When SiH3(NMe2) adsorbed on bare Si0.5Ge0.5(100), with buckled dimers (p(2×2)) (coverage 0.82 per nm², reacted: split into SiH3 (on Ge) and C2H6N (on Si), 1 Si-N bond opened) is calculated with HSE06-D3//r2SCAN+rVV10 (remark: the same calculation in r2SCAN+rVV10 missed its lab check; one random arrangement of the alloy; other products may be lower), the adsorption energy with surface reaction, referenced to the gas-phase molecule (exothermic negative) is -2.21 eV.
We ran r2SCAN meta-GGA on a sulfur-on-oxygen substitution in monoclinic HfO2 [P2_1/c, No. 14] (3-fold Hf-coordinated O site, mean distance 2.08 Å, total magnetic moment 0 μB for q = +6 and 1 μB for q = +5, metastable configuration for q = +6) (remark: it has rearranged away from the named sites; the same atoms are lower as another defect; one charge is never the lowest (negative U); an unsure charge correction; this method missed its lab check) and found that its charge-state transition level (+6/+5) referenced to the VBM is 0.05 eV and its charge-state transition level (+6/+5) under the CBM is 4.53 eV.